Simulation summary

Calculations on PbZnSn2Cl8 (P-1) with r2SCAN+rVV10 yield a hole effective mass at 8° from [1−11] of 1.2 m₀, a hole effective mass at 17° from [011] of 2.0 m₀ and a hole eff. mass (21° from a) of 3.1 m₀.

Calculations on C16H15N3O2 (#9) with r2SCAN+rVV10 yield an effective mass of holes at 11° to the c-axis of 12 m₀, an effective mass of holes at 11° to the bc-plane normal of 24 m₀ and a b-axis hole effective mass of 34 m₀.

With r²SCAN, we obtain for CrScK2S4 (#10) a b-axis hole effective mass of 0.94 m₀, a hole eff. mass (2° from a) of 0.97 m₀ and a m* of holes at 2° from the normal to (001) of 6.2 m₀.

Calculations on C14H19BrO4 (P21) with r2SCAN+rVV10 yield a hole effective mass along c of 1.5 m₀.

Calculations on In5Br3Cl2 (C2/m) with r2SCAN+rVV10 yield a b-axis hole effective mass of 0.26 m₀, a m* of holes at 25° from the normal to (001) of 0.27 m₀ and a hole effective mass at 6° from [10−1] of 0.36 m₀.

With r2SCAN+rVV10, we obtain for Ba2IClF2 (#99) a hole effective mass mh* in the (001) plane of 1.3 m₀.

Calculations on CsYMgSe3 (Cmcm) with r2SCAN+rVV10 yield an a-axis hole effective mass of 0.56 m₀, a b-axis hole effective mass of 3.2 m₀ and a hole effective mass along c of 3.6 m₀.

Calculations on AgMg2NpO6 (R3) with r²SCAN yield a hole effective mass mh* in the (001) plane of 11 m₀ and a hole effective mass along c of 7.3 m₀.

Calculations on LaTlLi2Br6 (#146) with r2SCAN+rVV10 yield a hole effective mass mh* in the (001) plane of 2.8 m₀ and a hole effective mass along c of 4.8 m₀.

With r2SCAN+U, we obtain for MnYNa2O4 (#15) a hole effective mass at 17° from [101] of 4.3 m₀, a hole effective mass at 7° from [10−1] of 13 m₀ and a b-axis hole effective mass of 18 m₀.

With r2SCAN+rVV10, we obtain for Y2Sc4Te9 (P-3c1) a hole effective mass mh* in the (001) plane of 0.44 m₀ and a hole effective mass along c of 0.15 m₀.

With r2SCAN+rVV10, we obtain for C14H10N4O6S (#2) a hole effective mass at 22° from [1−1−1] of 7.5 m₀, a hole effective mass at 19° from [1−11] of 14 m₀ and a hole effective mass at 17° from [110] of 23 m₀.

With r2SCAN+rVV10, we obtain for CaAu2SnSe4 (I222) a b-axis hole effective mass of 0.48 m₀, a hole effective mass along c of 0.66 m₀ and an a-axis hole effective mass of 2.7 m₀.

With r2SCAN+rVV10, we obtain for PbTl3Cs3Br8 (#166) a hole effective mass mh* in the (001) plane of 2.1 m₀ and a hole effective mass along c of 3.4 m₀.

Calculations on PtBaO3 (#12) with r²SCAN yield an effective mass of holes at 4° to the c-axis of 1.3 m₀, an effective mass of holes at 4° to the bc-plane normal of 5.0 m₀ and a b-axis hole effective mass of 5.7 m₀.

Calculations on PbSbSe2F (#129) with r2SCAN+rVV10 yield a hole effective mass mh* in the (001) plane of 0.041 m₀ and a hole effective mass along c of 9.1 m₀.

Calculations on EuRbPS4 (#11) with r2SCAN+rVV10 yield a b-axis hole effective mass of 21 m₀.

With r2SCAN+rVV10, we obtain for K5AtCl4 (#166) a hole effective mass mh* in the (001) plane of 1.2 m₀.

With r²SCAN, we obtain for ReBaH9 (#194) a hole effective mass mh* in the (001) plane of 1.5 m₀ and a hole effective mass along c of 0.91 m₀.

With r2SCAN+rVV10, we obtain for C26H24Cl2CoN4O8 (#2) a hole effective mass at 13° from [111] of 50 m₀.

Calculations on N2S3O (#9) with r2SCAN+rVV10 yield a hole effective mass at 13° from [101] of 3.9 m₀, a b-axis hole effective mass of 6.5 m₀ and a hole effective mass at 9° from [10−1] of 12 m₀.

Calculations on Nd3Si2S8Br (#15) with r²SCAN yield a hole eff. mass (2° from a) of 1.2 m₀, a b-axis hole effective mass of 2.8 m₀ and a m* of holes at 2° from the normal to (001) of 5.0 m₀.

With r2SCAN+rVV10, we obtain for Ca2TlCs3Br9 (#164) a hole effective mass mh* in the (001) plane of 3.7 m₀ and a hole effective mass along c of 46 m₀.

With r²SCAN, we obtain for P2O5 (#43) a hole effective mass along c of 5.5 m₀, a b-axis hole effective mass of 12 m₀ and an a-axis hole effective mass of 26 m₀.